{"formula": "Fe7Co2", "sg": "P-3m1", "xc": "DFT (LDA)", "magnetic moment [Bohr magnetons per atom]": 2.22}
{"formula": "Ba2Zn4Ga3Ge", "sg": "C222", "case": "neutral Ge-on-Ga antisite (5-fold site), 30-atom cell", "xc": "r2SCAN+rVV10+SOC", "mean density of states in a window of roughly ±0.4 eV centred on E_F [states/eV per atom]": 0.386}
{"formula": "YPd2Ga", "case": "(100) film, about 7 Å thick", "xc": "DFT (r2SCAN)", "workfunction [eV]": 4.33}
{"formula": "In3P2As", "sg": "Pmn2_1", "case": "(100)-oriented surface, slab thickness = 8.4 Å", "xc": "DFT-PBEsol", "EA [eV]": 4.00}
{"formula": "Sc4SbTeSeS", "sg": "P2/m", "xc": "hybrid DFT (HSE06)", "cell volume per atom [A^3/atom]": 21.8}
{"formula": "PbCd3Se2Te2", "sg": "Amm2", "case": "(010)-oriented surface, slab thickness = 10.1 Å", "xc": "hybrid DFT (HSE06)", "surface energy per unit area [J m-2]": 0.13}
{"formula": "Pt2Cu", "case": "(0001) slab, ca. 13 Å thick, outermost platinum exchanged for nickel", "xc": "PBEsol+SOC", "mean density of states in a window of roughly ±0.2 eV centred on E_F [states/eV per atom]": 1.444, "max. atomic spin moment m_s [μ_B]": 0.579, "largest orbital moment magnitude on any atom [μ_B]": 0.073}
{"formula": "Ta2WAl", "sg": "P4/mmm", "case": "neutral aluminum-site vacancy (V_Al), 32-site supercell", "xc": "DFT (r2SCAN)", "mean outward displacement of first-shell atoms from the defect site [Å]": -0.040, "largest displacement magnitude among host-lattice atoms [Å]": 0.086}
{"formula": "A15 Nb3Si", "case": "bismuth on the silicon site (Bi_Si), 1 in every 16 substituted", "xc": "r2SCAN+SOC", "mean density of states in a window of roughly ±0.4 eV centred on E_F [states/eV per atom]": 0.972}
{"formula": "Sr2CaO3", "sg": "Fddd", "case": "Sb substituting for Ca, 1 in 4", "xc": "DFT-PBEsol", "remark": "doubtful: two programs disagree under PBEsol", "ΔE_sub [eV]": 5.87}
{"formula": "ZrPd5Zn4", "sg": "P4/mmm", "case": "Hg substituting for Zn (site 2 of 2), 1 in 16", "xc": "DFT (r2SCAN)", "ΔE_sub [eV]": 1.18}
{"formula": "ZrRuNiIn", "sg": "F-43m", "case": "Sc substituting for Zr, 1 in 8", "xc": "DFT (r2SCAN)", "mean density of states in a window of roughly ±0.4 eV centred on E_F [states/eV per atom]": 0.619}
{"formula": "NaCuZrS3", "sg": "Cmcm", "case": "Mn substituting for Cu, 1 in 6", "xc": "DFT (r2SCAN)", "total spin moment m_s of the cell [μ_B]": 4, "max. atomic spin moment m_s [μ_B]": 3.885}
{"formula": "SrCa2Zn2", "case": "(100) slab, ca. 9 Å thick, in the ordered crystal's own setting, outermost Ca sites occupied by Mg", "xc": "DFT (r2SCAN)", "computed E_gap [eV]": 0.00}
{"formula": "ScAlGe", "sg": "Cmcm", "xc": "MVS", "mean density of states in a window of roughly ±0.2 eV centred on E_F [states/eV per atom]": 0.258}
{"formula": "FeCoNi4", "sg": "P3m1", "xc": "PET-OMat-S (machine-learned potential)", "formation energy per atom [eV/atom]": 0.01}
{"formula": "TaSn2S4Se2", "sg": "C2/m", "case": "neutral selenium interstitial (Se_i), 27-site supercell", "xc": "rVV10", "mean density of states in a window of roughly ±0.4 eV centred on E_F [states/eV per atom]": 0.274}
{"formula": "Pt9Sn2Sb", "sg": "P4/mmm", "case": "aluminum on the platinum site (Al_Pt) (site 2 of 4), 1 in every 18 substituted", "xc": "DFT-PBEsol", "ΔE_sub [eV]": -0.70}
{"formula": "PdBiS", "sg": "P213", "case": "Cl substituting for S, 1 in 8", "xc": "DFT-PBEsol", "mean density of states in a window of roughly ±0.4 eV centred on E_F [states/eV per atom]": 0.355}
{"formula": "Tc2P3", "sg": "C2/m", "case": "neutral phosphorus-site vacancy (V_P) (site 3 of 3), 30-site supercell", "xc": "DFT (r2SCAN)", "mean outward displacement of first-shell atoms from the defect site [Å]": 0.061, "largest displacement magnitude among host-lattice atoms [Å]": 0.196}
{"formula": "Lu2Sc2Cu4O4SeS3", "sg": "I4mm", "xc": "SevenNet-0 (machine-learned potential)", "cell volume per atom [A^3/atom]": 14.5}
{"formula": "CoPd2", "sg": "I4/mmm", "case": "(001)-oriented surface, slab thickness = 5.5 Å", "xc": "SOGGA", "workfunction [eV]": 4.79}
{"formula": "MgLa2VO6", "sg": "R-3", "case": "(11-20)-oriented surface, slab thickness = 8.3 Å", "xc": "hybrid DFT (HSE06)", "mean nearest-neighbor separation [Å]": 1.978, "vertical distance between the film's topmost and bottommost nuclei [Å]": 7.536, "minimum nearest-neighbour distance [Å]": 1.726}
{"formula": "TaNbPd12Zn2", "sg": "I4/mmm", "xc": "hybrid DFT (HSE06)", "polycrystalline transverse sound velocity [km s⁻¹]": 2.676, "Debye characteristic temperature from elastic data [K]": 361.4}